| crystal | space group | functional | result |
|---|---|---|---|
| Ti2NbRe | Fm-3m | r²SCAN | chroma C* 3; lightness L* 75; redness a* 1; yellowness b* -3; least plasma energy over polarisations 5.26 eV; ratio of the second-greatest to the greatest of the three principal plasma energies 0.96 |
| RbCu2TaTe4 (rubidium copper tantalum telluride) | Ama2 | HSE | theoretical band gap 1.78 eV |